First-principles data

compound & symmetry & theory & modulus of elasticity in shear [GPa] & Young's modulus [GPa] & Poisson ratio (ν) & mass density [g cm⁻³] & bulk modulus B [GPa] & universal elastic anisotropy index \\
\hline
Li$_8$Bi$_2$PdO$_{10}$ & C2/m & r²SCAN & 58.8 & 142 & 0.21 & 5.68 & 81.0 & 0.39 \\
FeZn3 & Pm-3m & r²SCAN & 57.5 & 149 & 0.29 & 8.04 & 120 & 0.79 \\